compound, symmetry, system, theory, remark, result
NpO, Fm-3m, -, SevenNet-l3i5 (machine-learned potential), -, V/N 14.3 Å^3/atom
orthorhombic CuGeO3, Pmma, "Bi substituting for Ge, 12.5% Bi", evGW@r2SCAN, not the ground state, calculated HOMO-LUMO gap 2.075 eV
Y₃RhGa₃Sn₂(101̄0), No. 189, t_film = 6.2 Å, DFT (PBEsol), -, work function Φ 3.64 eV
Cr₈Ru, No. 139, -, DFT-LDA, -, density of electronic states g(E) within roughly 0.2 eV on either side of the Fermi level 0.981 states/eV per atom
InGa4Sb5, Imm2, -, DFT (PBEsol), -, 589 nm reflectivity 44.36 %; refractive index at 193 nm 0.676; extinction coefficient at 193 nm 2.147
Rb₂AcLaS₄, No. 10, "P(S) (next to 2 Ac, 1 La and 3 Rb), 1-in-16 replacement", HSE06 hybrid DFT, doubtful: it includes the strain energy of another functional's geometry, ΔE_sub 3.44 eV
InGaAs₂, No. 123, -, MS-B86bl, -, V/N 21.2 Å^3/atom
NiC₄N₂H₈O₄, No. 12, "F(O), 1-in-8 replacement", PBE0, doubtful, calculated widest gap in the density of states around E_F 2.955 eV
Sn₈Ge₇Si, No. 156, "V(Sn)⁰ (site 4 of 8), vs. pure elements, 48 atoms/cell", DFT (PBEsol), -, defect formation energy 0.56 eV
Sr2CaTaO6, P21/c, "Y substituting for Ca, 1 in 4", vdW-DF-cx, doubtful: it includes the strain energy of another functional's geometry, ΔE_sub -3.83 eV
AsP, No. 11, "ultrathin sheet, 4 monolayers", rVV10, -, ionization potential 4.78 eV
K₃Ba₆BiSb₂O₃, No. 12, -, HSE06 hybrid DFT, -, mixing enthalpy with respect to P4/mmm KBa₂BiO and P4/mmm KBa₂SbO 0.376 meV per atom